Compound & Symmetry & System & Theory & Remark & Result \\
\hline
tetragonal CdHgSe$_{2}$ & P4/mmm, tetragonal & - & DFT (LDA) & - & bulk modulus 82 GPa \\
rhombohedral Sc$_{8}$AsP$_{3}$Te$_{4}$ & R$\bar{3}$m, rhombohedral & - & DFT-PBEsol & - & D(E) averaged from about 0.4 eV below to about 0.4 eV above E$_{F}$ 0.417 states/eV per atom; Hill shear modulus 54.63 GPa; E$_{VRH}$ 134.8 GPa; elastic tensor component C$_{11}$ 153.7 GPa; elastic tensor component C$_{12}$ 41.76 GPa; elastic tensor component C$_{13}$ 56.95 GPa \\
trigonal MgCdTe$_{2}$ & P$\bar{3}$m1, trigonal & - & r2SCAN+SOC & - & mean atomic volume 27 Å³ per atom \\
Sr6IrO & P-31m & +0.8% uniaxial strain along [0001] & DFT-HSE06 & - & theoretical bandgap energy 0.0 eV \\
BaOsN3 & Pmc21 & - & DFT-r2SCAN & doubtful & formation energy from the elements -0.3 eV atom⁻¹ \\
AuAlTi2O6 & P4/mmm & at 6 GPa & DFT-r2SCAN & - & cell parameter a 3.770 Å; lattice constant c 7.507 Å; crystal density 6.468 g/cm^3; mean distance to the closest neighbouring atom 2.007 Å; smallest first-neighbour distance of aluminum 2.370 Å; largest Al–ligand distance in the first coordination shell 2.666 Å \\
rhombohedral LuSc$_{3}$O$_{6}$ & R$\bar{3}$, rhombohedral & - & DFT-PBEsol & - & formation energy from the elements -3.6 eV atom⁻¹ \\
InGa4N2As3 & R3m & +1.2% uniaxial strain along [11-20] & N12 & - & ΔE vs. the undeformed cell 0.046 meV/atom; uniaxial stress (+ tensile, − compressive) 0.413 GPa \\
monoclinic C$_{2}$H$_{3}$AuClN & P2$_{1}$/m, monoclinic & pressure: 2 GPa & rVV10 & without LO-TO splitting & maximum zone-center phonon frequency (no LO-TO splitting) 3036 1/cm \\
trigonal Y$_{2}$Pt$_{4}$PbGa & P$\bar{3}$m1, trigonal & - & PET-OMat-S (machine-learned potential) & - & lowest zone-center optical phonon frequency (negative if imaginary) 53.80 1/cm \\
TeO3 & P6322 & - & SCAN & - & E$_{onset}$ (α = 10 μm⁻¹) 3.159 eV; R at 589 nm 15.06 %; n at 589 nm 2.243; extinction coefficient κ (λ = 589 nm) 0.213; n at 193 nm 2.155; extinction coefficient κ (λ = 193 nm) 0.500 \\
tetragonal Cs$_{2}$MoBr$_{5}$I & I4mm, tetragonal & using the Rb$_{2}$MoBr$_{5}$I cell parameters & DFT-HSE06 & - & net magnetization 0.2 μB/atom \\
AgBi & Cmcm & on the lattice of AgSn & optPBE-vdW & - & D(E) averaged from about 0.2 eV below to about 0.2 eV above E$_{F}$ 0.400 states/eV per atom; mean magnitude of the group velocity on the Fermi surface 9.939 10⁵ m/s \\
monoclinic CoNiCu$_{4}$Al$_{4}$ & Cm, monoclinic & under uniaxial strain of -1% in the [001] direction & PET-OMat-S (machine-learned potential) & - & ΔE vs. the undeformed cell 0.410 meV/atom; uniaxial stress (+ tensile, − compressive) -0.982 GPa \\
cubic InSnBi & P$\bar{4}$3m, cubic & - & HISS & - & theoretical bandgap energy 0.0 eV \\
monoclinic Co$_{2}$Rh$_{3}$NiAl$_{6}$ & Pm, monoclinic & - & PET-OMat-S (machine-learned potential) & - & lowest zone-center optical phonon frequency (negative if imaginary) 112.4 1/cm \\
BaMg2P2O8 & P-3 & -1% biaxial strain in the (0001) plane & DFT-r2SCAN & - & theoretical lowest direct bandgap 5.572 eV \\
hexagonal Sc$_{3}$CoGa$_{3}$Ge$_{2}$ & P$\bar{6}$2m, hexagonal & - & MACE-MPA-0 (machine-learned potential) & - & bulk modulus 99 GPa \\
Hf$_{3}$TiS$_{8}$ & - & free-standing 2D crystal & DFT-HSE06 & - & ionization potential 6.9 eV \\
tetragonal F & I4/m, tetragonal & pressure: 8 GPa & rev-vdW-DF2 & - & effective mass of electrons 1.81 m_e \\
tetragonal Ta$_{3}$Ru & P4/mmm, tetragonal & - & DFT-PBEsol & - & mean atomic volume 17 Å³ per atom \\
orthorhombic Mn$_{2}$ClI$_{5}$ & Amm2, orthorhombic & - & r2SCAN+rVV10 & - & D(E) averaged from about 0.2 eV below to about 0.2 eV above E$_{F}$ 0.646 states/eV per atom; spin polarization near the Fermi level 97.09 %; largest on-site spin moment 4.051 μB \\
tetragonal MgLi$_{2}$SiSe$_{4}$ & I$\bar{4}$2m, tetragonal & - & DFT-HSE06 & - & cell parameter a 5.674 Å; lattice constant c 11.61 Å; crystal density 3.397 g/cm^3; mean distance to the closest neighbouring atom 2.380 Å \\
LaAgPb2Al & I-4m2 & on the lattice of LaAgGa2Al & DFT-HSE06 & - & theoretical bandgap energy 0.0 eV \\
Ta6Pd7 & R-3m & - & DFT-PBEsol & - & lowest zone-center optical phonon frequency (negative if imaginary) 45.88 1/cm \\
tetragonal Hf$_{2}$Co$_{2}$Pt & P4/mbm, tetragonal & - & PET-OMat-S (machine-learned potential) & - & elastic tensor component C$_{44}$ 65.56 GPa; ν$_{H}$ 0.372; isotropic aggregate V$_{P}$ 4.122 km/s; v$_{t}$ (polycrystal) 1.863 km/s; Debye temperature from elastic constants 250.8 K \\
tetragonal TiWRu$_{3}$Co$_{3}$ & P$\bar{4}$m2, tetragonal & - & MACE-MPA-0 (machine-learned potential) & - & formation energy from the elements -0.2 eV atom⁻¹ \\
Bi3SbSeTe5 & Pm & +1% biaxial strain in the (001) plane, other dimensions held & r2SCAN+D3(BJ) & - & ΔE vs. the undeformed cell 1.804 meV/atom; mean in-plane stress (negative in compression) 0.869 GPa \\
orthorhombic C$_{6}$H$_{6}$N$_{2}$O$_{2}$ & Pna2$_{1}$, orthorhombic & - & r2SCAN+D3(BJ) & - & directionally averaged hole effective mass (harmonic mean) 5.364 m_e \\
cubic Pd$_{2}$MnGa & Fm$\bar{3}$m, cubic & - & DFT-PBEsol & - & net magnetization 1.0 μB/atom \\
rhombohedral Zr$_{3}$O & R$\bar{3}$c, rhombohedral & - & DFT-r2SCAN & - & D(E) averaged from about 0.2 eV below to about 0.2 eV above E$_{F}$ 0.375 states/eV per atom \\
HfCoSi & R-3m & - & DFT-PBEsol & - & bulk modulus 158 GPa \\